DFT results

PBEsol predicts that migration of N atoms along the symmetric Σ7 [-111] tilt grain boundary on the (321) plane in fcc Ir (remark: the same calculation in r2SCAN missed its lab check) has an E(substitutional N) − E(most stable N state there) of 0.66 eV and an energy penalty for interstitial occupancy by N relative to its most stable state there of 0.00 eV.
r2SCAN predicts that extra H atom at an interstitial site near the amorphous HfO2/amorphous SiO2 interface (distance to interface 1 = 0.1 Å, in a-HfO2, CN(O) = 1 at q = +1, CN(Si) = 1 at q = -1, EF - E_VBM(a-HfO2) = 0, μ referenced to H2 molecules) (remark: one site in one model; not checked against measurements) has a formation energy, charge state +1 of -1.92 eV.